{"formula": "CBrN", "sg": "Pmmn", "case": "at 1.5 GPa", "xc": "PBEsol+D3(BJ)", "lowest optical phonon at the zone centre (negative if imaginary) [cm⁻¹]": 76.43}
{"formula": "Cu6Ge", "sg": "R-3m", "xc": "PBEsol", "calculated band gap [eV]": 0.00}
{"formula": "AuAg₄", "sg": "I4/m", "xc": "SevenNet-l3i5 (machine-learned potential)", "energy of formation [eV per atom]": -0.03}
{"formula": "InCuO", "sg": "Cmme", "xc": "MACE-MPA-0 (machine-learned potential)", "lowest optical phonon at the zone centre (negative if imaginary) [cm⁻¹]": -37.13}
{"formula": "Ru₃Rh₃Al₂", "sg": "Pmmm", "xc": "LDA", "energy of formation [eV per atom]": -0.21}
{"formula": "Ag₃Pd₂Sn", "sg": "C2", "case": "at 10 GPa", "xc": "PBEsol", "density of states within about 0.2 eV of the Fermi level [states/eV per atom]": 0.327}
{"formula": "Mg₂Ta₂O₇", "sg": "C2/m", "case": "-1.5% uniaxial strain along [100]", "xc": "DD-r2SCANH", "calculated band gap [eV]": 6.82}
{"formula": "rutile vanadium dioxide", "case": "+0.75% uniaxial strain along [110]", "xc": "r2SCAN", "density of states within about 0.2 eV of the Fermi level [states/eV per atom]": 0.460, "spin polarisation near the Fermi level [%]": 100, "largest spin moment on one atom [μB]": 1.132, "energy relative to the unstrained cell [meV/atom]": 0.735, "uniaxial stress, positive in tension [GPa]": 3.492}
{"formula": "Mg₄Hg₂STe₅", "sg": "P3m1", "xc": "PET-MAD-S 1.6 (machine-learned potential)", "remark": "without LO-TO splitting", "top optical phonon [cm⁻¹]": 266}
{"formula": "Mn2SnSe4", "sg": "I-42m", "case": "on the lattice of Mn2GeSe4", "xc": "PBEsol", "net moment [μB per atom]": 0.00}
{"formula": "indium bismuthide", "sg": "P4/nmm", "case": "+4.5% biaxial strain in the (100) plane, other dimensions held", "xc": "WC", "remark": "doubtful", "mean Fermi velocity [10⁵ m/s]": 6.125}
{"formula": "SbGaO3", "sg": "Pm-3m", "xc": "MACE-MPA-0 (machine-learned potential)", "longitudinal speed of sound in a polycrystal [km/s]": 6.471, "transverse speed of sound in a polycrystal [km/s]": 3.351, "elastic Debye temperature [K]": 490.9}